r2SCAN+rVV10 predicts that CuGaTe2 [R3m] has a ρλ product along the least favorable axis of 128 ×10⁻¹⁶ Ω m².

DFT-r2SCAN gives Ti6Al7 [R-3m] a ρλ product along the least favorable axis of 66.5 ×10⁻¹⁶ Ω m².

DFT-r2SCAN gives CuAu2ZnGa [P2_1/m] a ρλ product along the least favorable axis of 15.6 ×10⁻¹⁶ Ω m².

DFT-r2SCAN gives CeNiAl4 [Cmcm] a ρλ product along the least favorable axis of 32.5 ×10⁻¹⁶ Ω m².

DFT-r2SCAN predicts that VMnRu [P3m1] has a ρλ product along the least favorable axis of 24.8 ×10⁻¹⁶ Ω m² and a spin polarization of the current of 4 %.

DFT-r2SCAN gives Ta2CoB2 [P4/mbm] a ρλ product along the least favorable axis of 23.8 ×10⁻¹⁶ Ω m².

DFT-r2SCAN predicts that La2MgAg3Al4 [P-4m2] has a ρλ product along the least favorable axis of 22.0 ×10⁻¹⁶ Ω m².

DFT-r2SCAN predicts that Ti5Mn4Pd [P4/mmm] has a ρλ product along the least favorable axis of 72.3 ×10⁻¹⁶ Ω m².